With r²SCAN+rVV10, we obtain for tetragonal (P42/nmc) HfO2 with Si on 18.8% of the cation sites (stress-free, one quasi-random Hf26Si6O64 cell) (remark: not checked against measurements; the tetragonal cell is distorted, and is tetragonal only on average) a Hill-averaged bulk modulus of 187 GPa and a shear modulus (Voigt–Reuss–Hill average) of 69 GPa.
Calculations on W–O bond cleavage in WO₂(OH)-OWO₂OH (a cluster model of WO₃) by aqueous NH₂OH attacking through its O atom (1 M etchant, 3 more waters treated explicitly, bond from the metal to the incoming group forms first) with LC-ωPBE-D3(BJ)/SMD//B3LYP-D4 (remark: this method missed its lab check; includes the metal's uptake of water; the metal may hold too few waters; forms with a further bridge, which can be much lower, were left out) yield a Gibbs free energy of association of the separated reactants into the reactant complex at 25 °C of -44.5 kJ/mol, an activation free energy ΔG‡ from the isolated reactants to TS1 at 25 °C (H transfer with formation of the W-O bond) of -27.9 kJ/mol, a Gibbs free energy of the first intermediate (bond intact, new non-water ligand on the metal) relative to the separated reactants at 25 °C of -60.6 kJ/mol, a TS2 free energy referenced to the free reactants (H-transfer step, T = 25 °C) of -16.3 kJ/mol, a relative Gibbs energy ΔG of INT2 (bond uncleaved, incoming non-water group bound to the metal, 25 °C, separated reactants as zero) of -34.7 kJ/mol and a Gibbs energy ΔG of the post-reactive complex relative to the reactants at infinite separation (25 °C) of 7.0 kJ/mol.
Calculations on perovskite BaTiO3 with 2 Ta for Ti and 1 Ba vacancy in 8 formula units (lowest arrangement found, stress-free, space group Cm, pseudocubic axes a ≤ b ≤ c, single domain at 0 K and fixed strain) with PBEsol (remark: the same calculation in r2SCAN+rVV10 missed its lab check; the cell is polar, so this may be a frozen ferroelectric's response) yield a large-signal ε_r (E ∥ b, ±1 MV/cm) of 101, a change in b-axis polarization from 0 to 1 MV/cm, for the stiffer sign of the field of 6.60 μC cm⁻², a stored energy density at 1 MV/cm along the b axis for the stiffer field polarity of 2.93 J/cm³, a change in polarization on applying 1 MV/cm along the softer of the ±b directions of 11.04 μC cm⁻² and an energy-storage density W at E = 1 MV/cm (E ∥ b, softer polarity) of 5.55 J/cm³.
Calculations on a neutral Ru atom interacting with a neutral In atom in vacuum (lowest-lying state found, unrestricted orbitals) with scalar-relativistic r²SCAN yield a net number of unpaired electrons at 0.8 Å of 1, a net number of unpaired electrons at 0.9 Å of 1, a net number of unpaired electrons at 1 Å of 1, a net number of unpaired electrons at 1.1 Å of 1, a net number of unpaired electrons at 1.2 Å of 1 and a net number of unpaired electrons at 1.3 Å of 1.
With transition-state theory on optB88-vdW//r²SCAN+rVV10, we obtain for the reaction O-H* + Hf(NMe2)4 → O-Hf(NMe2)3* + HNMe2 (Hf(NMe2)4 = tetrakis(dimethylamido)hafnium) at a full inhibitor layer of bis(dimethylamino)dimethylsilane (bound by SiMe2(NMe2)2 + H* → SiC4H12N* + C2H7N; 2.0 per nm²) on β-Si₃N₄(0001) with 6.0 OH/nm² and 6.0 NH/nm² (1.50 nm² periodic slab, gas held at 10 Pa) (remark: not checked against measurements; a higher saddle may lie on the way; from a constrained structure, not a true saddle; the slab has a lower form; with estimated vibrations) an Arrhenius E_a of the reaction from the adsorbed state at 250 °C of 2.30 eV, a log10[k(250 °C)/s⁻¹] for the adsorbed precursor state reacting of -9.8 and a log10 of the reactive uptake coefficient at 250 °C of -22.3.
With r2SCAN, we obtain for hexagonal wurtzite GaN containing scandium on 16.7% of cation sites, arranged as whole columns along [0001] (Ga₄₀Sc₈N₄₈ cell at its equilibrium lattice parameters) (remark: not checked against measurements) an open-circuit LA velocity along c, v_L^D of 7.70 km s⁻¹.
With PBEsol Born charges, we obtain for the cell's unreacted Si-H bonds (14, held in place) around the step H* + H* → H2(g) (with one atom from each of two neighbouring top atoms that aren't dimerised (GeH-H and GeH-H); each site atom also has an outer H) on H-covered Si(001)-2×1 (2.4 nm² cell) (remark: not checked against measurements; the product may have lower forms; rough, from few k-points) a total integrated IR intensity of their stretching bands after the step (out-of-plane polarization) of 185 km/mol.
Calculations on gaseous Ru(NH2)⁺ (quintet, cation of: amidoruthenium) with PBE0-D3(BJ)//ωB97X-D3(BJ) yield a ΔE_elec(triplet − quintet) of 0.39 eV.
Calculations on a neutral V atom interacting with a neutral Co atom in vacuum (state: lowest found, energy reference: free atoms) with scalar-relativistic r²SCAN (remark: not checked against measurements) yield an interatomic potential energy U(r) at r = 0.5 Å of 1077.0 eV, an interatomic potential energy U(r) at r = 0.6 Å of 540.4 eV and an interatomic potential energy U(r) at r = 0.7 Å of 288.5 eV.
With a collision-limit estimate on r²SCAN-D4//PBE0-D3(BJ), we obtain for the gas-phase reaction PMe2(NHMe) → PMe2 + NHMe (remark: not checked against measurements) an upper bound on log10(k∞/s⁻¹) at 200 °C of -12.2, an upper bound on log10(k∞/s⁻¹) at 300 °C of -6.7 and an upper bound on log10(k∞/s⁻¹) at 400 °C of -2.9.
With r2SCAN, we obtain for gold in an interstitial position in 4H-CSi (lowest-energy configuration for each charge state) (remark: not checked against measurements) a (−1/+1) charge transition level above the VBM of 1.81 eV, a rate of change with pressure of E_T − E_V for the (+1/-1) level of 10 meV/GPa and a pressure coefficient of the depth of the (+1/-1) charge transition level below the conduction band edge of -8 meV/GPa.
With HSE06 on r²SCAN geometries, we obtain for an O atom (bonded to 1 In and 2 Ga; 1.89 Å from the defect) at interstitial H (charge +1; as a hydroxyl; nearest metals In at 2.7 Å, In at 2.7 Å, Ga at 2.8 Å, In at 2.8 Å and In at 2.9 Å) in amorphous InGaO_x (In/Ga = 1/1) (remark: such values missed their lab check; a learned potential made the glass; includes a lasting rearrangement of the glass) a nuclear quadrupole coupling constant C_Q of ¹⁷O of 4.91 MHz.
Calculations on 3C-SiC (space group F-43m) doped with 3.0×10²¹ cm⁻³ Te occupying 6.25% of the Si sites (regularly spaced neutral dopants, constrained to the pristine r2SCAN cell, no SO coupling) with TASK on r²SCAN geometries (remark: not checked against measurements) yield a number of free electrons donated by each dopant atom of 2.
Calculations on the reaction Mo(N(CH3)2)3* → Mo(N(CH3)2)2* + N(CH3)2* on Si-terminated hexagonal MoSi2(10-11) with harmonic transition-state theory on r²SCAN+rVV10//rev-vdW-DF2 (remark: the same calculation in rev-vdW-DF2 missed its lab check on barriers; the saddle has no imaginary mode on a rigid slab) yield a log10 k_f(200 °C) in s⁻¹ of 11.4, a log10 k_f(300 °C) in s⁻¹ of 11.6, a log10 k_f(400 °C) in s⁻¹ of 11.8 and a log₁₀(k_−1/s⁻¹), reverse step, per site with θ = 1 for each reacting adsorbate, T = 300 °C of 2.5.
With r²SCAN+rVV10 on r²SCAN geometries, we obtain for an added K atom in a-SiCN:H (H content 21 at.%) (q = +1, E_F = E_g/2 above the VBM, average of the lowest-energy sites of all cells) (remark: not checked against measurements; the glass is a bond-switching model; the guest binds to a flaw of the glass in some cells; the glass settled further in some cells) a heat of solution relative to bulk K of -1.33 eV and an E_sol (ref. free K atom) of -2.25 eV.
Calculations on the etch step *NH + HF(g) → F (on 1 Ga) + *NH-H (HF splitting its H-F bond) on GaN(10-10), with one F on each top Ga and one H on each top N (0.99 nm² cell) with transition-state theory on RPBE//r²SCAN+rVV10 (remark: not checked against measurements) yield a log10 reaction rate (s⁻¹ per free site, from gas, 1 Torr, 25 °C) of -25.8, a log10 reaction rate (s⁻¹ per free site, from gas, 1 Torr, 250 °C) of -13.7, a log10 reaction rate (s⁻¹ per free site, from gas, 1 Torr, 600 °C) of -7.2 and a log10 of the rate constant in s⁻¹ for reaction from the adsorbed state at 25 °C of -18.3.
Calculations on an O vacancy holding one H (charge 0; as H on metal; the missing O was bonded to 1 In, 2 Ga and 1 Zn; nearest metals Ga at 1.8 Å, Zn at 2.1 Å, In at 2.3 Å, Ga at 2.5 Å and Ga at 3.5 Å) in a-InGaZnO (In:Ga:Zn = 1:4:1) with LAK on r²SCAN geometries (remark: not checked against measurements; a learned potential made the glass; it may ionize in a larger cell; this form is never the stable one in HSE06) yield an rms EPR linewidth ΔB_rms (whole pattern, In, Ga and H hyperfine structure) of 107.1 mT, a square root of the second central moment of the full EPR spectrum due to In, Ga and H hyperfine interactions without the nucleus contributing most of 29.1 mT and a fractional spin participation ratio in a supercell of approximately 170 atoms of 0.038.
Calculations on vacancy-compensated Gd-doped Pca2₁ Hf₀.₅Zr₀.₅O₂, Gd on 6.25% of cation sites and vacancies on 1.56% of O sites (film constrained in plane to the (111) net of the polar phase, biaxially strained by -2%, own lowest-energy orientation, alloy modeled by one Hf₁₅Zr₁₅Gd₂O₆₃ SQS) with r²SCAN+rVV10 (remark: not checked against measurements) yield a ΔE relative to the polar Pca2_1 film of -0.5 meV per formula unit.
With r2SCAN, we obtain for the germanium–fluorine complex (Ge_Zr–F_O) in monoclinic O₂Zr [No. 14] (O site (3 × Zr, 2.05–2.16 Å), q = +1) (remark: such values missed their lab check) an initial-state shift in O 1s core-electron binding energy (ΔCEBE) from its perfect-crystal value, for a single atom 3.4 Å from the defect center of 0.11 eV, an initial-state shift in O 1s core-electron binding energy (ΔCEBE) from its perfect-crystal value, for a single atom 3.6 Å from the defect center of 0.09 eV, an initial-state shift in O 1s core-electron binding energy (ΔCEBE) from its perfect-crystal value, for a single atom 3.7 Å from the defect center of 0.20 eV, an O 1s ΔBE (initial state, defective minus perfect crystal, 2-atom average at 3.8 Å from the defect center) of 0.16 eV and an initial-state shift in O 1s core-electron binding energy (ΔCEBE) from its perfect-crystal value, for a single atom 4.3 Å from the defect center of 0.31 eV.
With RPBE-D3//r²SCAN+rVV10, we obtain for HfCl4 adsorbed on dried amorphous SiO2, with strained, exposed Si and 1.4 free OH per nm² (coverage 0.69 per nm², intact) (remark: the same calculation in r2SCAN+rVV10 missed its lab check; one small patch, and a learned potential made the glass; the surface is metastable, as it has a lower form; at best metastable, as a reacted form is lower in r2SCAN+rVV10) a ΔE_ads (negative means binding) of -0.95 eV.
Calculations on aqueous [Ta(C3H7NO2)(OH)5] (octahedral, singlet, ligand bound by 1 carboxyl O, protonated at amine N; ligand, in any protonation state: β-alaninate) with ωB97M-V/SMD//B3LYP-D4 with no outer waters yield an IAO charge on Ta of 1.98 e, an intrinsic atomic orbital charge on the β-alaninate ligand of 0.27 e, an IAO group charge averaged over the hydroxide ligands of -0.45 e and a partial charge on the most positive H atom from intrinsic atomic orbital analysis of 0.409 e.
With PBEsol, we obtain for the band of the O-H stretch of OH bonded to three Mg (6 modes per cell) at the reacting site before the step O-H* + MoO2Cl2 → O-MoO2Cl* + HCl on hydroxylated MgO(111), with 13.1 bridging OH per nm² (0.9 nm² surface cell) (remark: not checked against measurements) an I_IR per cell (E ⊥ surface) of 14 km/mol.
Calculations on CHCHCCHCHC adsorbed on C49 TiSi₂(021) with Si termination (a < c < b setting) with rev-vdW-DF2 (remark: the surface itself rearranges) yield a shortest C–Si bond length between adsorbate and surface of 1.85 Å, a shortest C–Ti bond length between adsorbate and surface of 2.30 Å and a longest carbon-carbon bond length in the adsorbate of 1.47 Å.
With r²SCAN + T-matrix and Boltzmann transport, we obtain for boron in an interstitial position in diamond (C) (defects of charge -1, ignoring scattering from mobile carriers) (remark: this method missed its lab check on dopants that give free carriers) a κ_ph (T = 300 K, n_def = 1 × 10¹⁷ cm⁻³) of 2330 W/mK, a lattice thermal conductivity κ_L (300 K, 1e18 defects/cm³) of 2230 W/mK, a k_L (300 K, defect conc. 1e19 cm⁻³) of 1680 W/mK, a lattice thermal conductivity at room temperature for a defect concentration of 1 × 10²⁰ cm⁻³ of 808 W/mK and a k_L (300 K, defect conc. 1e21 cm⁻³) of 332 W/mK.